{"compound": "InAl3P2Sb2", "space_group": "Cmm2", "method": "DFT-r2SCAN", "conduction-band effective mass [m0]": 0.22}
{"compound": "CsMg3ZnPAs2", "space_group": "Pmm2", "system": "-1% biaxial strain in the (010) plane", "method": "DFT-r2SCAN", "conduction-band effective mass [m0]": 0.32}
{"compound": "UBi2O6", "space_group": "P-3m1", "system": "+2% biaxial strain in the (0001) plane", "method": "DFT-PBEsol", "remark": "doubtful", "conduction-band effective mass [m0]": 4.46}
{"compound": "As₄CsN₃O₆", "space_group": "P6/mmm", "system": "+5.4% shear, axes [11̄00] and [112̄0]", "method": "mBJ", "conduction-band effective mass [m0]": 0.57}